Within r2SCAN, Nb4W2CoCu (R-3m) is found to have a net spin moment of 0.17 Bohr magnetons per atom. Within LDA, ReKBr$_6$ (R$\bar{3}$) (-1% (0001) biaxial strain) is found to have a calculated energy band gap of 0.00 eV.